DFT results

According to r2SCAN+rVV10, Rb5CuO2S (#123) has an atomic volume of 29.8 Å³/atom.

At the r2SCAN+rVV10 level, GeAs2O5 (#62) shows an atomic volume of 12.5 Å³/atom.

According to r²SCAN, TiGeO4 (#65) has an atomic volume of 9.9 Å³/atom.

According to r2SCAN+rVV10, CsDy2Cl7 (#62) has an atomic volume of 28.4 Å³/atom.

At the r²SCAN level, MnAuSe4 (P2/m) shows an atomic volume of 23.3 Å³/atom.

At the r2SCAN+rVV10 level, InSbSe (#164) shows an atomic volume of 31.5 Å³/atom.

According to r2SCAN+rVV10, Hg2SiF5 (#8) has an atomic volume of 17.3 Å³/atom.

According to r²SCAN, GdZnTl (P63/mmc) has an atomic volume of 23.2 Å³/atom.

According to r²SCAN, ZrTiPt6 (P63/mmc) has an atomic volume of 15.7 Å³/atom.

At the r2SCAN+rVV10 level, SmIO5 (#15) shows an atomic volume of 14.2 Å³/atom.

According to r2SCANh, RbNbS5 (#14) has an atomic volume of 25.2 Å³/atom.

According to r2SCAN+rVV10, BiInO2 (P21/m) has an atomic volume of 16.7 Å³/atom.

According to r²SCAN, Cs3FeBr5 (#140) has an atomic volume of 39.8 Å³/atom.

At the r²SCAN level, Nb2Te (C2/m) shows an atomic volume of 22.2 Å³/atom.

At the r²SCAN level, InAl2P3 (Imm2) shows an atomic volume of 22.1 Å³/atom.

At the r²SCAN level, NaCuSn2 (Cmcm) shows an atomic volume of 23.8 Å³/atom.